First-principles data

Q: What does r2SCAN meta-GGA give for a (111)-oriented film of Ni₃Fe (about 8 Å thick, with Co for the outermost Ni)?
A: The DOS within ~0.2 eV of E_F is 0.657 states/eV per atom and the max. atomic spin moment m_s is 3.064 μB.

Q: What does DFT (PBEsol) give for TiVC₂ (space group P4/mmm)?
A: The DOS within ~0.2 eV of E_F is 0.411 states/eV per atom and the mean Fermi velocity ⟨v_F⟩ is 4.461 10⁵ m/s.

Q: What does DFT (PBE) give for Na₆ZnSn₂ (space group C2/m)?
A: The DOS within ~0.2 eV of E_F is 0.111 states/eV per atom.

Task: estimate the DFT (PBE) result for a CuCrF₄(100) slab (space group Cmmm) (13.5 Å film).
Answer: DOS within ~0.2 eV of E_F 0.426 states/eV per atom and max. atomic spin moment m_s 2.816 μB

Task: estimate the DFT (PBEsol) result for a Ge₃C(11-20) slab (space group P3m1) (9.0 Å film).
Answer: DOS within ~0.2 eV of E_F 0.191 states/eV per atom

Task: estimate the r2SCAN meta-GGA result for the (100) surface of LaOs2Si2 (space group I4/mmm) (8.4 Å film).
Answer: DOS within ~0.2 eV of E_F 0.824 states/eV per atom

Q: What does r2SCAN meta-GGA give for a EuGe2-type barium silicide(11-20) slab (12.2 Å film)?
A: The DOS within ~0.2 eV of E_F is 0.257 states/eV per atom.

Task: estimate the optB88-vdW result for a fluorite-type titanium(II) hydride(111) slab (5.1 Å film).
Answer: DOS within ~0.2 eV of E_F 0.674 states/eV per atom

Task: estimate the r2SCAN meta-GGA result for a CoCuAl(110) slab (space group I4mm) (6.0 Å film).
Answer: DOS within ~0.2 eV of E_F 0.499 states/eV per atom, spin polarization P close to the Fermi level -33.04 % and max. atomic spin moment m_s 1.461 μB

Q: What does DFT (PBE) give for a B1 titanium(IV) carbide(110) slab (15.3 Å film)?
A: The DOS within ~0.2 eV of E_F is 0.322 states/eV per atom.

Task: estimate the BLYP result for the (001) surface of δ′-Ti2N (space group I41/amd) (6.7 Å film).
Answer: DOS within ~0.2 eV of E_F 0.729 states/eV per atom

Task: estimate the DFT (PBE) result for 3R-NbS2 (space group R3m).
Answer: DOS within ~0.2 eV of E_F 0.868 states/eV per atom and mean Fermi velocity ⟨v_F⟩ 2.477 10⁵ m/s

Task: estimate the optB88-vdW result for HfZrTaSe₆ (space group Cm).
Answer: DOS within ~0.2 eV of E_F 0.311 states/eV per atom

Q: What does DFT (PBEsol) give for the (001) surface of TaNb4N5 (space group I4/m) (8.7 Å film) (remark: doubtful)?
A: The DOS within ~0.2 eV of E_F is 0.493 states/eV per atom.

Q: What does rSCAN give for a 4H-copper(10-10) slab (space group P6₃/mmc) (8.9 Å film) (remark: doubtful: the k-mesh, or the interpolation on it, may be too coarse)?
A: The DOS within ~0.2 eV of E_F is 0.333 states/eV per atom.

Task: estimate the r2SCAN meta-GGA result for a Heusler Ru₂FeSn(110) slab (6.5 Å film).
Answer: DOS within ~0.2 eV of E_F 0.819 states/eV per atom, spin polarization P close to the Fermi level 8.53 % and max. atomic spin moment m_s 3.289 μB

Q: What does optB88-vdW give for CaBi₂ (space group Cmcm)?
A: The DOS within ~0.2 eV of E_F is 0.380 states/eV per atom.

Q: What does optB86b-vdW give for a two-dimensional crystal of ZrSnS₂Se₂ (space group P2/m) (1 layer) (remark: doubtful)?
A: The DOS within ~0.2 eV of E_F is 0.139 states/eV per atom.

Task: estimate the DFT (PBEsol) result for a Sc₂CuGeN₄(11-20) slab (space group P-6m2) (5.1 Å film).
Answer: DOS within ~0.2 eV of E_F 0.310 states/eV per atom

Q: What does DFT (PBEsol) give for CoNi₂Cu (space group Pmm2)?
A: The DOS within ~0.2 eV of E_F is 1.133 states/eV per atom, the mean Fermi velocity ⟨v_F⟩ is 2.485 10⁵ m/s, the spin polarization P close to the Fermi level is -69.50 % and the max. atomic spin moment m_s is 1.669 μB.

Task: estimate the PBE+D3(BJ) result for a two-dimensional crystal of MoReS₂Se₂ (space group Cm) (2 layers).
Answer: DOS within ~0.2 eV of E_F 0.441 states/eV per atom

Q: What does AM05 give for a sodium thallide(001) slab (space group Fd-3m) (11.2 Å film) (remark: doubtful)?
A: The DOS within ~0.2 eV of E_F is 0.424 states/eV per atom.

Task: estimate the revPBE result for a (010)-oriented film of NbWMo (about 9 Å thick (on the ordered crystal's own axes), with Si for the outermost Mo).
Answer: DOS within ~0.2 eV of E_F 0.778 states/eV per atom

Task: estimate the DFT (PBE) result for a TaNiAl₂(100) slab (space group I-4m2) (7.6 Å film).
Answer: DOS within ~0.2 eV of E_F 0.827 states/eV per atom